First-principles data

isolated neutral Li–V diatomic system, lowest-energy state found, separate α and β spatial orbitals by scalar-relativistic r2SCAN -> number of unpaired electrons (n_α − n_β) at r = 1.3 Å 6, number of unpaired electrons (n_α − n_β) at r = 1.4 Å 6, number of unpaired electrons (n_α − n_β) at r = 1.5 Å 6, number of unpaired electrons (n_α − n_β) at r = 1.6 Å 6, number of unpaired electrons (n_α − n_β) at r = 1.8 Å 4, number of unpaired electrons (n_α − n_β) at r = 2 Å 4
Si–O bond cleavage by H3PO4 in the low-k organosilicate cluster model Si(CH3)(OH)2-OSiH3 in aqueous solution, extra explicit waters: 3, etchant: 1 M, mechanism: associative by ωB97M-V/C-PCM//B3LYP-D4 (remark: this method missed its lab check) -> Δ‡G at 25 °C (greatest increase from the reactants or any preceding local minimum) 86.9 kJ/mol, decadic logarithm of the Eyring–Polanyi rate per bond in s⁻¹ at 25 °C with etchant at 1 mol dm⁻³ -2.4
RhAl [Pm-3m], antisite disorder, long-range atomic order 0.00, ordered limit 1, random limit 0 by DFT (PBEsol) (remark: the lattice partly rebuilt itself on relaxing; a cell changed shape, which a film might not allow; not fully relaxed) -> shortest Al–Al distance 2.50 Å, d_min(Al–Rh) 2.30 Å, shortest Rh–Rh distance 2.46 Å
formation of RhCl2 and SiH3Cl from RhCl3 and SiH3 via gas-phase abstraction by r2SCAN-D4//ωB97X-D3(BJ) (remark: the same calculation in ωB97M-V missed its lab check on transition metals' reaction enthalpies; a ground state's spin is unsure) -> heat of reaction ΔH at 298 K -221.0 kJ/mol